Simulation summary

With MACE-MPA-0 (machine-learned potential), we obtain for the (010) facet of monoclinic Zr2Mo3Si4 (space group P21/c) (13.4 Å thick) a surface energy of 2.38 J/m².
Calculations on rhombohedral SrCaNI (space group R-3m) with PBEsol+D3(BJ) (remark: doubtful) yield an electron band mass of 0.25 m0.